First-principles data

| crystal | space group | system | method | computed smallest direct gap [eV] |
|---|---|---|---|---|
| rhombohedral B4P2AsSb | R3m | (11-20) surface plane, 6.7 Å thick layer | HSE06 | 1.396 |
| PbAl2ZrO6 | P-3m1 | (11-20) surface, 6.9 Å film | WC | 1.279 |
| SrYAuSe3 | - | (010) film, ≈8-Å-thick layer with the outermost Se substituted by S, indices in the ordered crystal's lattice basis | HSE06 | 2.941 |
| cubic Rb2KCoH6 | Fm-3m | (110) surface plane, 8.8 Å thick layer | PBEsol | 0.987 |
| rhombohedral In3Al2P4Sb | R3m | (11-20) surface plane, 4.1 Å thick layer | HSE06 | 2.623 |
| baryte (BaSO4) | - | - | PBEsol+D3(BJ) | 6.181 |
| KAsF6 | R-3m | (11-20) surface, 7.5 Å film | HSE06 | 8.390 |
| In4GaAsSb4 | I-4m2 | (100) surface, 6.7 Å film | HSE06 | 0.845 |
| Mg2CdSe3 | Cc | (010) surface, 19.0 Å film | r2SCAN | 2.613 |
| monoclinic Cs3BP2 | C2/c | (110) surface plane, 13.2 Å thick layer | r2SCAN | 1.722 |
| Y2Se2Te | Immm | (010) surface, 8.4 Å film | HSE12 | 2.833 |
| monoclinic Hf3PtSe8 | C2/m | sheet, 1 layer thick | rVV10 | 0.680 |
| orthorhombic SrScCuSeTe2 | Cmcm | (110) surface plane, 11.9 Å thick layer | TM | 0.966 |
| rhombohedral CdGa4Bi4S | R3m | (010) surface plane, 6.6 Å thick layer | HSE06 | 0.970 |
| orthorhombic CuAsSe2 | Pna21 | (100) surface plane, 3.8 Å thick layer | EV93 | 0.644 |
| CsHSe | - | (100) film, about 10 Å thick (on the ordered crystal's own axes) | optB86b-vdW | 2.387 |
| monoclinic PtGaS | P21 | - | PBEsol | 0.277 |
| monoclinic Sr2ScBiO6 | P21/c | - | HSE06 | 3.973 |
| RbMgAgTe2 | - | (100) film, thickness t ≈ 9 Å | HSE06 | 2.204 |
| orthorhombic Mg2Cd3S4Se | Imm2 | (100) surface plane, 8.2 Å thick layer | HSE03 | 2.884 |
| tetragonal Pb4Se3Te | P4/mmm | (110) surface plane, 9.3 Å thick layer | HSE06 | 1.095 |
| Ag3AsSe4 | Pmn21 | (100) surface, 11.9 Å film | HSE06 | 1.475 |
| trigonal InSiS3 | P-31m | sheet, 1 layer thick | r2SCAN+D3(BJ) | 2.477 |
| orthorhombic CdAs2 | Pna21 | (110) surface plane, 9.9 Å thick layer | HSE06 | 1.643 |